First-principles data

Formula, Symmetry, Case, Functional, Remark, Result
Cs₃Na₃As₂, R3̄m, "neutral Liᵢ defect, 32-atom simulation cell, with respect to the elemental phases", DFT (LDA), doubtful: it includes the strain energy of another functional's geometry, formation energy E_f -0.17 eV
Ge2Si3, C2/c, "(100) surface, 8.7 Å film, hydrogen-capped", DFT (r2SCAN), -, electron affinity χ 3.34 eV
MnGaAl, Amm2, "Mo_Mn defect, on 1 of 12 sublattice sites", r²SCAN+rVV10, -, electronic density of states near the Fermi level (within about 0.4 eV) 0.421 states/eV per atom; near-EF spin polarization -17.32 %; total spin moment ms of the cell 22.13 μ_B; maximum local spin moment 2.815 μ_B
CaPd₂Sn, P6₃/mmc, -, rMGGAC, -, electronic density of states near the Fermi level (within about 0.4 eV) 0.487 states/eV per atom
InClBr₂, P1, -, PET-MAD-S 1.6+D3(BJ) (machine-learned potential), -, average volume per atom 29.7 Å^3/atom
Sr₃In₂As₄, C2/m, -, OFR2, doubtful: it includes the strain energy of another functional's geometry, formation energy from the elements -0.91 eV per atom
Cs₂CaCdI₆, P3̄m1, "(101̄0)-oriented surface, 7.1 Å thick film", PET-OMat-S (machine-learned potential), -, surface formation energy 0.03 J/m^2
Ga₄NPAs₂, P4̄m2, "Ge_As defect, on 1 of 8 sublattice sites", DFT (r2SCAN), -, unit cell dimension a 3.758 Å; cell parameter along the c axis 10.67 Å; mean distance between the dopant and its 4 nearest neighbours 2.403 Å; relative variation of the volume per atom 0.102 %